Computed values

In2SnPb (I-4m2), +2% strain along [010], no Poisson relaxation / DFT-r2SCAN / softest optical mode frequency at q = 0 (negative if unstable) 42.53 cm-1
NbRuAs (F-43m) / DFT-PBEsol / V/N 17 Å3/atom
MgPt4PdSb (P4/mmm) / DFT-PBEsol / E_f -0.5 eV/atom
Ru3Al5 (P2/m) / DFT-HSE06 / softest optical mode frequency at q = 0 (negative if unstable) 69.59 cm-1
InGeSb (R-3m) / DFT-PBEsol / bulk modulus K 45 GPa
Ga5AlP4Sb2 (Pmm2) / MACE-MPA-0 (machine-learned potential) / E_f -0.3 eV/atom
LiAgGa2S4 (I-4) / SG4 (remark: doubtful: it includes the strain energy of another functional's geometry) / E_f -0.7 eV/atom
Sc2AlN3 (Immm), at 2 GPa / DFT-PBEsol / unit-cell parameter a 3.050 Å / b-axis length 4.398 Å / unit-cell parameter c 9.121 Å / ρ_calc 4.313 g/cc / mean nearest-neighbour distance 2.120 Å / minimum distance from N to its nearest neighbors 2.087 Å
Ag2CaCl4 (C2/m) / DFT-HSE06 / computed Eg 3.9 eV
CdInAsS (R3m) / DFT-HSE06 / computed Eg 0.9 eV
InAl2P2Sb (Cm) / MS-B86bl (remark: doubtful) / electron effective mass 0.36 m0
LiZnSBr (P3m1) / DFT-PBEsol / direction-averaged n(0) 2.087 / refractive index difference ne − no -0.144